gaseous AuCl(PMe3), name: chloro(trimethylphosphine)gold | CCSD(T)//ωB97X-D3(BJ) (remark: not checked against measurements) | vertical IE: 9.11 eV | adiabatic ionisation potential (AIP): 9.00 eV
gaseous AsH(NEt2)2, name: bis(diethylamino)arsine | ωB97M-V//ωB97X-D3(BJ) (remark: not checked against measurements) | vertical IE: 7.63 eV | adiabatic ionisation potential (AIP): 7.12 eV
gaseous SbCl2(OSiMe3), name: dichloro(trimethylsiloxo)antimony | r2SCAN-D4//ωB97X-D3(BJ) (remark: not checked against measurements) | vertical IE: 9.45 eV | adiabatic ionisation potential (AIP): 8.94 eV | EA_ad: 1.64 eV | anion VDE: 3.14 eV
gaseous Hf(NMe2)3(O2CH), name: tris(dimethylamido)(formato)hafnium | ωB97M-V//ωB97X-D3(BJ) (remark: not checked against measurements) | vertical IE: 7.74 eV | adiabatic ionisation potential (AIP): 6.96 eV
gaseous As(CF3)2, name: bis(trifluoromethyl)arsenic | CCSD(T)//ωB97X-D3(BJ) (remark: not checked against measurements) | vertical IE: 10.23 eV | AIE (cation rearranges): 8.99 eV | EA_vert: 2.41 eV | EA_ad: 2.63 eV | anion VDE: 2.83 eV
gaseous Ti(SiH3)(NMe2)3, name: tris(dimethylamido)(silyl)titanium | PBE0-D3(BJ)//ωB97X-D3(BJ) (remark: not checked against measurements) | vertical IE: 7.72 eV | AIE (cation rearranges): 5.99 eV | EA_ad: 0.81 eV | anion VDE: 1.38 eV
gaseous Se(NH2)(OtBu), name: amido(tert-butoxo)selenium | PBE0-D3(BJ)//ωB97X-D3(BJ) (remark: not checked against measurements) | vertical IE: 8.33 eV | adiabatic ionisation potential (AIP): 7.69 eV | EA_ad: 0.29 eV | anion VDE: 2.07 eV
gaseous Zr(SiH3)(NMe2)3, name: tris(dimethylamido)(silyl)zirconium | B2GP-PLYP-D3(BJ)//ωB97X-D3(BJ) (remark: not checked against measurements) | vertical IE: 7.77 eV | adiabatic ionisation potential (AIP): 7.10 eV | EA_ad: -0.03 eV | anion VDE: 0.48 eV
gaseous TiH(vinyl)3, name: hydridotrivinyltitanium | r2SCAN-D4//ωB97X-D3(BJ) (remark: not checked against measurements) | vertical IE: 8.77 eV | AIE (cation rearranges): 5.68 eV | adiabatic electron affinity (AEA) for forming the rearranged anion: 0.89 eV | anion VDE (rearranged anion structure): 1.47 eV